Sn3Ag8 [C2/m], (100) face, 13.6 Å thick film | optB88-vdW | density of electronic states g(E) within roughly 0.2 eV on either side of the Fermi level 0.311 states/eV per atom
Al2Ga4Ca3 [C2/m] | r2SCAN+SOC | density of electronic states g(E) within roughly 0.2 eV on either side of the Fermi level 0.342 states/eV per atom
Sr2Au2Al [Fdd2], (100) surface, 5.4 Å film | HSE06 hybrid DFT | density of electronic states g(E) within roughly 0.2 eV on either side of the Fermi level 0.644 states/eV per atom
Ni2IrSc4 [R-3m], (0001) face, 14.4 Å thick film | mBEEF | density of electronic states g(E) within roughly 0.2 eV on either side of the Fermi level 0.520 states/eV per atom
Pt2NbMg [P4/mmm], (110) face, 6.1 Å thick film | r2SCAN meta-GGA | density of electronic states g(E) within roughly 0.2 eV on either side of the Fermi level 0.529 states/eV per atom
Pd5Au2Te [I4/mmm] | HSE06 hybrid DFT | density of electronic states g(E) within roughly 0.2 eV on either side of the Fermi level 0.438 states/eV per atom
CoMn3 [P63/mmc], (0001) face, 3.9 Å thick film | DFT (PBEsol) | density of electronic states g(E) within roughly 0.2 eV on either side of the Fermi level 1.425 states/eV per atom
Ag6Sr2Ba [P6/mmm], (10-10) face, 7.1 Å thick film | r2SCAN meta-GGA | density of electronic states g(E) within roughly 0.2 eV on either side of the Fermi level 0.350 states/eV per atom
In6Y [P4/nbm], (100) face, 9.8 Å thick film | DFT-LDA | density of electronic states g(E) within roughly 0.2 eV on either side of the Fermi level 0.560 states/eV per atom
AgW5, film with its surfaces parallel to the (010) planes, parent-cubic {100} orientation, thickness of about 14 Å, with replacement of the outermost tungsten by rhenium | r2SCAN meta-GGA | density of electronic states g(E) within roughly 0.2 eV on either side of the Fermi level 0.810 states/eV per atom
AlPd4YMg2 [R-3m], (11-20) face, 6.8 Å thick film | HSE06 hybrid DFT | density of electronic states g(E) within roughly 0.2 eV on either side of the Fermi level 0.350 states/eV per atom
TiRh2Si [I4/mmm] | r2SCAN+SOC | density of electronic states g(E) within roughly 0.2 eV on either side of the Fermi level 0.385 states/eV per atom | mean carrier speed at the Fermi energy 2.916 10⁵ m/s
δ-Ni3Nb, (001) face, 4.5 Å thick film | r2SCAN meta-GGA | density of electronic states g(E) within roughly 0.2 eV on either side of the Fermi level 0.902 states/eV per atom
AgAu [P-6m2], (11-20) face, 7.1 Å thick film | WC (remark: doubtful) | density of electronic states g(E) within roughly 0.2 eV on either side of the Fermi level 0.382 states/eV per atom
H2CoO2 [P-3m1], 2D slab, 3 ML | r2SCAN+rVV10 | density of electronic states g(E) within roughly 0.2 eV on either side of the Fermi level 1.006 states/eV per atom | DOS spin polarization near EF -100 % | maximum spin magnetic moment on a single atom 2.707 μ_B
Ta3Mo [Imma], (110) surface, 7.9 Å film | r2SCAN meta-GGA | density of electronic states g(E) within roughly 0.2 eV on either side of the Fermi level 1.041 states/eV per atom
Pd8Cr [I4/mmm] | DFT (PBEsol) (remark: not the ground state) | density of electronic states g(E) within roughly 0.2 eV on either side of the Fermi level 1.619 states/eV per atom | DOS spin polarization near EF 39.22 % | polycrystalline shear modulus in the Voigt-Reuss-Hill approximation 64.94 GPa | VRH Young's modulus 175.6 GPa | C11 302.3 GPa | C12 121.2 GPa
Hf2S3 [R-3], (11-20) surface, 12.1 Å film | r2SCAN meta-GGA | density of electronic states g(E) within roughly 0.2 eV on either side of the Fermi level 0.330 states/eV per atom
Y3AsS2 [P-3m1], (11-20) face, 7.9 Å thick film | r2SCAN+SOC | density of electronic states g(E) within roughly 0.2 eV on either side of the Fermi level 0.517 states/eV per atom
Be2Hf [P6/mmm], (11-20) surface, 7.5 Å film | HSE06 hybrid DFT | density of electronic states g(E) within roughly 0.2 eV on either side of the Fermi level 0.653 states/eV per atom
Ru3MoSi2 [P4/mmm] | DFT (PBEsol) | density of electronic states g(E) within roughly 0.2 eV on either side of the Fermi level 0.418 states/eV per atom
Bi2AgPt [P-3m1], (10-10) face, 11.5 Å thick film | r2SCAN+SOC | density of electronic states g(E) within roughly 0.2 eV on either side of the Fermi level 0.418 states/eV per atom
ordered W1.5Mo1.5Al [R32], (10-10) face, 8.1 Å thick film | HSE06 hybrid DFT | density of electronic states g(E) within roughly 0.2 eV on either side of the Fermi level 0.516 states/eV per atom
Sn2TaTi3 [P-3m1] | vdW-DF-C09 | density of electronic states g(E) within roughly 0.2 eV on either side of the Fermi level 0.768 states/eV per atom
V2Ti2C3N [R-3m], (11-20) face, 5.9 Å thick film | r2SCAN meta-GGA | density of electronic states g(E) within roughly 0.2 eV on either side of the Fermi level 0.518 states/eV per atom
BiNb5 [Cmmm], (100) face, 6.9 Å thick film | DFT (PBEsol) (remark: doubtful) | density of electronic states g(E) within roughly 0.2 eV on either side of the Fermi level 0.915 states/eV per atom
Ni3In4 [C2/m], (110) surface, 3.9 Å film | r2SCAN meta-GGA (remark: doubtful) | density of electronic states g(E) within roughly 0.2 eV on either side of the Fermi level 0.576 states/eV per atom
MoWLa2C3 [Cm] | HISS | density of electronic states g(E) within roughly 0.2 eV on either side of the Fermi level 0.253 states/eV per atom
Mg3Ba [P63/mmc], (0001) face, 5.4 Å thick film | DFT-LDA (remark: doubtful) | density of electronic states g(E) within roughly 0.2 eV on either side of the Fermi level 0.787 states/eV per atom
WTaO4 [Cm], 2D slab, 2 ML | v2-sregTM | density of electronic states g(E) within roughly 0.2 eV on either side of the Fermi level 0.341 states/eV per atom
Ni4Al [I4/m] | r2SCAN+rVV10 | density of electronic states g(E) within roughly 0.2 eV on either side of the Fermi level 1.348 states/eV per atom
Pd3AsSe [C2/m], (001) face, 19.2 Å thick film | HSE06 hybrid DFT | density of electronic states g(E) within roughly 0.2 eV on either side of the Fermi level 0.464 states/eV per atom